Calculated properties

When a Ga atom (bonded to 4 O; 3.78 Å from the defect) at interstitial H (charge -1; as a hydroxyl; nearest metals Ga at 2.5 Å, In at 2.7 Å, In at 3.0 Å, In at 3.0 Å and In at 3.3 Å) in amorphous In-Ga-Zn oxide (In:Ga:Zn = 3:1:1) is calculated with DFT (r2SCAN) (remark: not checked against measurements; a learned potential made the glass; it may ionize in a larger cell; metals trap two of the electrons, and in HSE06 such forms are almost never as stable as charge +1; includes a lasting rearrangement of the glass; without the cell's charged background, about 0.2 eV higher per unit of positive charge; with the core hole its sign may differ), the Ga 1s BE shift (initial state only) vs. mean Ga BE of the defect-free film is 0.13 eV and the Ga 1s binding energy shift without final-state effects, relative to the same atom in the absence of the defect is 0.00 eV.
We ran harmonic transition-state theory on r2SCAN+rVV10//rev-vdW-DF2 on the reaction Ni(cyclo[C(CHCH3)CHCHCHCH])(EtCp)* → Ni(EtCp)* + cyclo[C(CHCH3)CHCHCHCH]* on Si-terminated NiSi2(111) (remark: the same calculation in rev-vdW-DF2 missed its lab check on barriers) and found that its 200 °C forward rate constant, log10(k/s⁻¹) is 12.2, its 300 °C forward rate constant, log10(k/s⁻¹) is 12.3, its 400 °C forward rate constant, log10(k/s⁻¹) is 12.4 and its log10 of the backward rate constant in site⁻¹ s⁻¹ at 300 °C and unit coverages is -4.3.
When the gas-phase reaction AsH2(NEt2) → AsH3 + EtN=CHMe is calculated with ωB97M-V//PBE0-D3(BJ) (remark: not checked against measurements), the ΔH‡ (298 K), one step is 322.6 kJ/mol, the ΔG^‡ for one step at 298 K, 1 bar is 326 kJ/mol, the ΔG^‡ for one step at 500 K, 1 bar is 327 kJ/mol and the ΔG^‡ for one step at 700 K, 1 bar is 328 kJ/mol.
When the Nb(Cu)–V(Cu) complex in Cu in Fm-3m, no. 225 (ground-state configuration along the migration path) is calculated with DFT (r2SCAN) (remark: a rival form or path lies close; the same calculation in PBEsol missed its lab check), the V_rel is 2.9 Å3.
When hydrogen at the coincidence-lattice interface between Ru(0001) and the O-terminated (0001) face of α-quartz SiO2 (solute coverage 1 atom per 0.82 nm², 13:4 coincidence cell, 13.9° rotation, SiO2 strained -0.9% and -0.9%) is calculated with RPBE (remark: the same calculation in r2SCAN missed its lab check; an idealized interface, with no sites tried inside the SiO2; the fracture surfaces are metastable; the bare oxygen-rich face may have a lower form), the Rice-Wang change in work of separation per solute atom, solute on the Ru fracture surface (negative if embrittling) is -0.28 eV.
When a primary O recoil in HfO2 (monoclinic baddeleyite structure, axes a < b < c, β = 99°, bonded to 3 Hf, 192-atom cell at 0 K, kicked along [0.79 -1 0.68], 33° from pointing at a bonded neighbour, on a line that passes 1.0 Å from the O atom 2.6 Å ahead, one trajectory after a recoil of 29.7 eV) is calculated with r2SCAN molecular dynamics, the recoil atom displacement after 28.05 fs is 3.22 Å, the recoil atom displacement after 41.64 fs is 3.96 Å, the recoil atom displacement after 62.87 fs is 4.25 Å, the recoil atom displacement after 93.45 fs is 5.10 Å, the recoil atom displacement after 139.97 fs is 4.91 Å and the recoil atom displacement after 209.62 fs is 4.85 Å.
We ran RPBE ΔSCF on r2SCAN+rVV10 geometries on a C atom (in C3H7Cl2Si; bonded to 2 H and 2 C) of reacted Si(nPr)Cl3 (split into C3H7Cl2Si (on Ru) and Cl (on Ru)) on adsorbate-free Ru(0001) (surface coverage 0.99 nm⁻²) (remark: not checked against measurements; other products may be lower) and found that its core-level C 1s binding-energy shift (relative to C bonded to 2 H and 2 C in gaseous Si(nPr)Cl3, after adding the adsorbate-free surface's work function) is -1.52 eV.
When an isolated neutral S–W atom pair (lowest electronic state found, relative to the separated-atom limit) is calculated with scalar-relativistic r2SCAN (remark: not checked against measurements), the pair potential V(r) at r = 0.6 Å is 892.4 eV, the pair potential V(r) at r = 0.7 Å is 526.6 eV and the pair potential V(r) at r = 0.8 Å is 323.0 eV.
When polar orthorhombic (Pca21) ZrO2 with Ga on 12.5% of the cation sites and F on 6.25% of the anion sites (stress-free, single Zr28Ga4O60F4 special quasirandom structure, collective polarization reversal through the Pbcm intermediate with oxygen crossing the cation planes) is calculated with r2SCAN+rVV10, the volume per cation at the transition state is 32.78 Å3 and the calculated VBM–CBM gap (at the transition state) is 4.25 eV.
We ran rev-vdW-DF2 on the reaction Al(N(CH3)2)Cl* → AlCl* + N(CH3)2* on Al/Ni-terminated NiAl(110) and found that its aluminum-nitrogen distance in the activated complex (bond being broken) is 3.99 Å, its modulus of the imaginary harmonic frequency of the transition structure on a rigid slab is 15 cm-1, its net Bader charge of the adsorbate at the transition state is -0.01 e and its E_ZPE(TS) − E_ZPE(IS) is -0.05 eV.
When the gas-phase dissociative electron attachment e⁻ + Si(OH)(OEt)3 → Si(OH)(OEt)2⁻ + OEt is calculated with r2SCAN-D4//ωB97X-D3(BJ) (remark: not checked against measurements; a structure keeps a stray imaginary mode), the thermochemical reaction threshold ΔE(0 K) is 3.72 eV.
When the (0001) surface of α (corundum, R-3c) Al2O3 (with water at a chemical potential of -1.0 eV from a free molecule's energy at 0 K, lowest termination found) is calculated with r2SCAN+rVV10 (remark: not checked against measurements), the water coverage is 10.2 H2O per nm².
We ran r2SCAN+rVV10 on the coincidence interface of Ru(0001) with bcc Ta(110) (commensurate 6:5 supercell, rotated 19.5°, with Ta strained 0.2%/-1.8%) (remark: not checked against measurements; an idealized interface) and found that its work of cleaving inside the Ru, leaving its interfacial layer attached is 5.63 J/m².
We ran DFT (r2SCAN) on Pt_Ta substitutional defect in amorphous TaN (mean across local environments, one per site) (remark: a learned potential made the glass) and found that its Bader effective charge of Pt, positive for electron loss is -0.23 e, its Bader atomic volume of Pt is 18.3 Å3, its magnetic moment per Pt atom is 0.0 μ_B and its dNN of Pt is 2.07 Å.
We ran transition-state theory on HSE06-D3(BJ)//r2SCAN+rVV10 on the reaction BH2* → BH* + H* (decomposition of an adsorbed fragment; the group's H moves to a surface Si atom that is three or more bonds from its site, and its B atom bonds to a surface Si atom that is two bonds from its site) at the two atoms of one dimer (Si-BH2 and Si-H) on otherwise uncovered Si(001)-2×1 surface, one P atom buried just below the reacting site (slab model with a 2.36 nm² lateral cell) (remark: r2SCAN+rVV10 missed its lab check on barriers; its electronic state is in doubt; the surface rearranged as it relaxed) and found that its log10 of the rate constant in s⁻¹ at 400 °C is 3.1, its log10 of the rate constant in s⁻¹ at 600 °C is 5.4, its log10 of the rate constant in s⁻¹ at 800 °C is 6.8 and its log10 of the rate constant in s⁻¹ at 1000 °C is 7.8.
When the first transition state in the aqueous cleavage of the W-O bond of WO2(OH)-OWO2OH (a cluster model of WO3) by F⁻ (3 further explicit waters, etchant at 1 mol/L, a path on which the metal first binds the new group; at this point: W-F forms and H transfer) is calculated with ωB97M-V/SMD//B3LYP-D4, the WBI of the W–O bond to the leaving group is 0.74, the IAO charge on the central W atom is 2.10 e, the charge of the departing O atom in the intrinsic atomic orbital basis is -0.85 e and the WBI(W–F, forming) is 0.18.
We ran DFT (r2SCAN) on an O atom (bonded to 4 In; 2.76 Å from the defect) at an O vacancy (charge 0; the missing O was bonded to 3 In and 1 Zn; nearest metals In at 1.9 Å, In at 2.0 Å, In at 2.4 Å, Zn at 2.7 Å and Ga at 3.6 Å) in amorphous In-Ga-Zn oxide (In:Ga:Zn = 4:1:1) (remark: such values missed their lab check; a learned potential made the glass; it may ionize in a larger cell) and found that its ¹⁷O quadrupolar coupling constant C_Q is -2.63 MHz and its quadrupole asymmetry parameter η is 0.43.
We ran r2SCAN with a full core hole on an O atom (neighbours Zn at 1.97 Å (which has 4 O), Zn at 2.02 Å (4 O), In at 2.11 Å (5 O), Zn at 2.12 Å (5 O)) in amorphous phase of In-Ga-Zn-O with 5:1:6 cation stoichiometry (quenched sample no. 1, free of defects, convolved with a 1 eV broadening function, energies calibrated on the observed peak of ZnO) (remark: not checked against measurements; a learned potential made the glass) and found that its X-ray absorption cross-section σ at O K-edge peak 1 of 3 is 1.01 Mb, its maximum cross-section σ_max of O K-edge absorption peak 2 of 3 is 0.85 Mb and its O K-edge XANES peak cross-section (peak 3 of 3) is 0.61 Mb.
We ran unimolecular rate theory on PBE0-D3(BJ) on gaseous SiI3CH3 (at 10 Pa with 100 Pa N2 as the bath gas) (remark: the same calculation in ωB97M-V missed its lab check on main-group rates) and found that its log10 of the upper-bound overall first-order rate of one-step unimolecular decomposition in s⁻¹ at 100 °C is -22.7, its log10 of the upper-bound overall first-order rate of one-step unimolecular decomposition in s⁻¹ at 200 °C is -14.2, its log10 of the upper-bound overall first-order rate of one-step unimolecular decomposition in s⁻¹ at 300 °C is -8.7, its log10 of the upper-bound overall first-order rate of one-step unimolecular decomposition in s⁻¹ at 400 °C is -4.9 and its T(k_tot,upper = 0.01 s⁻¹) for one-step unimolecular decomposition is 510 °C.
When an M-phase (P21/c) ZrO2 (-101) film with 5 layers of metal ions and vacuum on both sides (clean slab) is calculated with LDA on r2SCAN+rVV10 geometries (remark: not checked against measurements), the surface energy per unit area (mean of both faces) is 1.52 J/m², the energy difference E − Em (m: bulk monoclinic P21/c phase) is 671.9 meV per cation and the absolute value of the vacuum-level discontinuity across the film is 0.00 eV.
We ran transition-state theory on r2SCAN+rVV10 on the reaction O-H* + Ru(EtCp)(NC4H4) → O-Ru(EtCp)* + pyrrole (Ru(EtCp)(NC4H4) = (ethylcyclopentadienyl)(pyrrolyl)ruthenium) at a full inhibitor layer of bis(dimethylamino)dimethylsilane (bound by SiMe2(NMe2)2 + H* → SiC4H12N* + C2H7N; 0.7 per nm²) on SiOCH model surface of methylated a-SiO2 (2.8 Si-CH3/nm², 1.4 OH/nm²) (1.45 nm² supercell, gas pressure 10 Pa) (remark: not checked against measurements; one patch of a glass that a learned potential made; the slab may have a lower form; with estimated vibrations) and found that its −kB d ln k_des/d(1/T) of the gaseous product at 250 °C is 0.72 eV, its log10(ν_des / s⁻¹) of the gaseous product at 250 °C is 17.4 and its log10(k_des/s⁻¹) of the gaseous product at 250 °C is 10.5.
We ran B2GP-PLYP-D3(BJ)//ωB97X-D3(BJ) on the gas-phase dissociation RhCl(PF3) → Rh(PF3) + Cl (remark: not checked against measurements; a ground state's spin is unsure) and found that its BDE at 0 K is 3.01 eV.
We ran DFT (r2SCAN) on polar orthorhombic (Pca21) ZrO2 with Lu on 6.25% of the cation sites and Nb on 6.25% of the cation sites (stress-free, one quasi-random Zr28Lu2Nb2O64 cell, uniform polarization reversal with oxygen crossing the cation planes, through Pbcm) (remark: not checked against measurements) and found that its activation barrier for ferroelectric switching is 137.2 meV per formula unit, its energy difference between the reversed and initial states at fixed dopant positions is 0.4 meV per formula unit and its spontaneous polarization Ps (half the switched charge along c) is 67.9 μC/cm2.
When gaseous IrClBr3 (name: tribromochloroiridium) is calculated with ωB97M-V//ωB97X-D3(BJ) (remark: a ground state's spin is unsure; spin-contaminated), the energy of the optimised cation relative to the vertically ionised molecule is -0.45 eV and the ΔE_relax (anion, neutral geometry → anion geometry) is -0.89 eV.
We ran r2SCAN+rVV10 on tricarbonyl(trimethylenemethane)ruthenium adsorbed on a full inhibitor layer of aniline (bound by aniline → C6H6N* + ½ H2; 2.0 per nm²) on bare W(110) (1.48 nm² cell) (remark: not checked against measurements; the adsorbed molecule has taken so much charge that it has all but reacted) and found that its adsorption energy of the intact molecule, negative when bound is -4.97 eV.
When single Pd atom on freestanding monolayer 1H-MoSe2 with a V_Mo defect is calculated with rev-vdW-DF2 on r2SCAN+rVV10 geometries (remark: the same calculation in r2SCAN+rVV10 missed its lab check), the E_sheet + E_free atom − E_sheet+atom at the most stable site is 6.00 eV, the transition-state energy relative to the isolated atom, for passage through the sheet is -5.93 eV, the relative energy of the deepest site (zero: adatom on pristine sheet) is -3.82 eV and the energy of the penetration transition state referenced to the adatom on the pristine sheet is -3.76 eV.
We ran PBE0-D3(BJ) on r2SCAN+rVV10 geometries on the reaction Si-C + HBr → Si-Br + H-C of one molecule with one Si-C bond in amorphous SiBCN with 8% H (modelled as Si28B24N54C8H10) (at one 1.93 Å bond picked for a low transition state, with the attacked Si bonded to 3 N and 1 C, and the leaving C to 2 B and 2 Si at angles of 95°, 112° and 129° to the bond) (remark: not checked against measurements; the glass is a bond-switching model; this glass's gap and easiest reactions may be those of defects) and found that its energy of the unreacted molecule adjacent to the bond vs. the isolated molecule and guest-free glass is -0.61 eV.
When the reaction N-[C3H7Cl2Si]* + HfCl4 → N-HfCl3* + [C3H7Cl2Si]Cl at a full inhibitor layer of trichloro(propyl)silane (bound by Si(nPr)Cl3 + H* → SiC3H7Cl2* + HCl; 2.6 per nm²), less one molecule per cell, on non-crystalline Si3N4 with 4.3 surface NH2 and 4.3 surface NH per square nanometer (1.16 nm² of surface per supercell) is calculated with ωB97M-V//r2SCAN+rVV10 (remark: not checked against measurements; an unconfirmed saddle; its edge-sharing tetrahedra may be unusually reactive; one patch of a glass that a learned potential made; the slab has a lower form), the TS energy relative to separated reactants is 0.64 eV and the activation barrier from the adsorbed state is 1.26 eV.
We ran DFT (LDA) on wurtzite GaN with Gd on 16.7% of the cation sites ((0001) film at +3% biaxial strain, one quasi-random Ga40Gd8N48 cell, uniform polarization reversal through the layered hexagonal structure) (remark: the same calculation in r2SCAN+rVV10 missed its lab check; real films switch at far lower fields) and found that its intrinsic coercive field for forward switching, from the steepest slope of the energy path is 28.3 MV/cm and its Ec (intrinsic, max. path slope, backward) is 28.4 MV/cm.
When the reaction NbCl* + H* → Nb* + HCl* on Si-terminated NbSi2(10-12) is calculated with r2SCAN+rVV10//rev-vdW-DF2 (remark: this method puts whole depositions too far uphill; the surface itself rearranges), the reaction energy relative to isolated adsorbed species, without coadsorbate interactions is 2.44 eV.
When As on N's site in wurtzite GaN in P63mc (charge +1, 1 unpaired electron, no free-carrier scattering, 1e20 defects/cm³) is calculated with PBEsol (partly with r2SCAN force constants) + T-matrix and Boltzmann transport (remark: the same calculation in r2SCAN missed its lab check on dopants that give free carriers; the defect's scattering is probably a little low; leaves out scattering by the defect's spin or reorientation; rough, as its electronic state depends on the k-points; sensitive to a small gap between the defect's levels), the average phonon-defect scattering rate at 1 THz is 0.31 ns⁻¹, the average phonon-defect scattering rate at 1.5 THz is 1.9 ns⁻¹, the average phonon-defect scattering rate at 2 THz is 8.5 ns⁻¹, the average phonon-defect scattering rate at 3 THz is 190 ns⁻¹, the average phonon-defect scattering rate at 4 THz is 98 ns⁻¹ and the average phonon-defect scattering rate at 6 THz is 75 ns⁻¹.
We ran B2GP-PLYP-D3(BJ)//ωB97X-D3(BJ) on gaseous ZrCl4(NH3) (name: amminetetrachlorozirconium) (remark: not checked against measurements) and found that its ionisation energy (vertical) is 11.08 eV, its IE_ad is 10.00 eV, its electron affinity (vertical) is 0.64 eV, its EA_adiab is 1.16 eV and its first VDE of the corresponding monoanion is 1.63 eV.